{"formula": "α-cristobalite SiO2(101) with a single-silanol density of 4.9 nm⁻²", "case": "band of the C-C stretch of CH bonded to two C and Hf (the higher in wavenumber of 2 such; 2 modes per cell) at the reacting site before the step O-Hf(C5H5)(OH)2* + H2O → O-Hf(OH)3* + CpH (earlier: HfCp(NMe2)3 binds at O-H and loses NMe2 as HNMe2, then H2O replaces the grafted group's NMe2 with OH, releasing HNMe2 (twice)), 1.6 nm² per periodic cell", "xc": "r²SCAN+rVV10", "mean length of the bonds involved in the stretch [Å]": 1.417, "bond-parallel Cartesian force constant k∥ between the two bonded atoms [eV/Å²]": 28.8}
{"formula": "otherwise H-covered Si(001)-2×1", "case": "band of the Si-Ge stretch of GeH3 bonded to Si (mixed with the motion of the slab's own bonds; one mode per cell) at the reacting site after the step Ge2H6(g) → GeH3* + GeH3* (at the two atoms of one dimer (bare Si and bare Sn)), 2.4 nm² cell", "xc": "rev-vdW-DF2", "remark": "the product may have lower forms", "mean length of the bonds involved in the stretch [Å]": 2.397}
{"formula": "bare Ru(0001) surface", "case": "band of the antisymmetric C-H stretch of CH2 bonded to C and three Ru (one mode per cell) at the reacting site before the step Et* → CH2=CH2* + H* (earlier: Et is adsorbed alone), 1.0 nm² per periodic cell", "xc": "r²SCAN+rVV10", "mean length of the bonds involved in the stretch [Å]": 1.152, "bond-parallel Cartesian force constant k∥ between the two bonded atoms [eV/Å²]": 17.4}
{"formula": "hydroxylated α-Al2O3(0001) (15.3 bridging OH/nm²)", "case": "band of the Al-O stretch of OH bonded to two Al and Ru (one mode per cell) at the reacting site after the step O-H* + RuCp2 → O-Ru(C5H5)* + CpH, 1.4 nm² per periodic cell", "xc": "rev-vdW-DF2", "remark": "the product may have lower forms", "mean length of the bonds involved in the stretch [Å]": 1.845}
{"formula": "InGaZnO4 (amorphous, surface OH: 6.9 nm⁻²)", "case": "band of the O-H stretch of OH bonded to Ga and Mo (one mode per cell) at the reacting site before the step O-H* + O-MoO2Cl* → (O)2MoO2* + HCl (earlier: MoO2Cl2 binds at O-H and loses Cl as HCl), 1.2 nm² per periodic cell", "xc": "PBEsol", "remark": "one small patch, and a learned potential made the glass", "mean length of the bonds involved in the stretch [Å]": 0.972}
{"formula": "bare Mo(110)", "case": "band of the C-C stretch of CH bonded to two C and Co (mixed with the bend of CH bonded to two C and Co; the higher in wavenumber of 2 such; 2 modes per cell) at the reacting site after the step CoCp(CO)2 → Co(C5H5)(CO)* + CO*, 1.1 nm² cell", "xc": "rev-vdW-DF2", "remark": "the product may have lower forms", "mean length of the bonds involved in the stretch [Å]": 1.434}
{"formula": "β-Si3N4(0001) with 6.0 NH2 and 6.0 NH per nm²", "case": "band of the antisymmetric Hf-N stretch of NH2 bonded to Hf (mixed with the rock of NH2 bonded to Hf; the lower in wavenumber of 2 such; one mode per cell) at the reacting site after the step N-H* + N-Hf(NH2)3* → (N)2Hf(NH2)2* + NH3 (earlier: HfCl4 binds at N-H and loses Cl as HCl, then NH3 replaces the grafted group's Cl with NH2, releasing HCl (three times)), 1.5 nm² cell", "xc": "r²SCAN+rVV10", "remark": "the product may have lower forms", "mean length of the bonds involved in the stretch [Å]": 2.098, "bond-parallel Cartesian force constant k∥ between the two bonded atoms [eV/Å²]": 13.1, "share of the assigned vibration in the band [%]": 51}